Sr₅Ag₂Zn [Fmmm]; r²SCAN; cell length a 12.01 Å; lattice parameter b 12.03 Å; lattice parameter c 15.94 Å
Fe7Pt [Im-3m], neutral Fe vacancy (next to 8 Fe), 32-atom cell; r²SCAN; N(E) within ~0.4 eV of EF 0.512 states/eV per atom; spin polarisation in the vicinity of the Fermi level -50.30 %; net μ_spin per cell 77.77 μB; largest atomic spin magnetic moment 3.076 μB
La₂AuP₂O [C2/m], (110) slab, 4.0 Å thick layer; PBEsol; ionisation energy 4.14 eV
GeSi7 [C2/m]; r2SCAN-L; cell volume per atom 21.6 Å3/atom
Sr₇H₁₂Br₂ [P-6], Vac_H⁰ defect (14-fold site), calculated in a cell of 63 atoms; r2SCAN+D3(BJ)-ATM; net μ_spin per cell 1 μB; largest atomic spin magnetic moment 0.028 μB
YSc₂Te₄ [C2/m], (001) slab, 12.8 Å thick layer; r²SCAN; work function 4.71 eV
La₂Pt₄SnSi₃ [P-4m2], Pt_La⁰ defect, 30-atom cell, chemical potentials of the pure elements; PET-MAD-S 1.6 (machine-learned potential); energy of formation 4.73 eV
CoSn₄ [P4/nbm], (100) slab, 9.3 Å thick layer; HSE06; work function 4.28 eV
ordered TiS₀.₅Te₁.₅ [Pm], Bi_Te defect (site 2 of 3), substituted fraction x = 1/12; r2SCAN+SOC (remark: doubtful: it includes the strain energy of another functional's geometry); substitutional energy 1.40 eV
beta-CoGa, Zr_Co defect, substituted fraction x = 1/16; PBEsol; N(E) within ~0.4 eV of EF 0.596 states/eV per atom; spin polarisation in the vicinity of the Fermi level 10.59 %; net μ_spin per cell 4 μB; largest atomic spin magnetic moment 0.475 μB
MgMnNi2N [P4/mmm]; HSE06; calculated band-gap energy 0.00 eV
ordered AlSb₀.₃₇₅P₀.₆₂₅ [C2]; PBEsol; formation energy per atom -0.26 eV per atom
Mn2Ga2Se5 [P-3m1], sheet, 2 layers; optB86b-vdW (remark: not the ground state); net spin moment 1.05 Bohr magnetons per atom
Li₂HfCl₆ [R-3], two-dimensional structure, 2L; HSE06+D3; average nearest-neighbor distance 2.466 Å; thickness d from the bottommost to the topmost atom 8.759 Å; avg. interlayer spacing 5.978 Å
pyrite-type SnO₂ [Pa-3], Zn_Sn defect, substituted fraction x = 1/16; LDA (remark: doubtful: it includes the strain energy of another functional's geometry); substitutional energy 4.41 eV
LaAl₄ [I4/mmm], Vac_Al⁰ defect (5-fold site), supercell of 25 atoms, under lanthanum-rich conditions; PET-OMAD-S (machine-learned potential); energy of formation -0.27 eV
V₂FeGa [Ama2], neutral vanadium antisite on the gallium site, calculated in a cell of 32 atoms; PBEsol; N(E) within ~0.4 eV of EF 0.793 states/eV per atom
BaPdO₃ [C2/m]; PBEsol; incompressibility 83 GPa
AuCu₇Sn₈ [P-3m1]; TM; N(E) within ~0.4 eV of EF 0.333 states/eV per atom
AgRa₂ReS₅O [I4mm]; PET-MAD-S 1.6 (machine-learned potential); cell volume per atom 23.6 Å3/atom
Pd₃Cu [P6₃/mmc], (0001) slab, 4.4 Å thick layer; BEEF-vdW; work function 5.31 eV
CsYbI3 [Pnma], (001) surface, 16.6 Å film; BEEF-vdW (remark: doubtful: it includes the strain energy of another functional's geometry); specific surface energy 0.22 J/m^2
RbAlO₂ [I-42d], (110) slab, 11.9 Å thick layer; HSE12s; calculated band-gap energy 4.57 eV
Mg₄Pt₅Cu [P4/mmm], Cu_Mg⁰ defect (site 1 of 2), calculated in a cell of 40 atoms; PBEsol; N(E) within ~0.4 eV of EF 0.300 states/eV per atom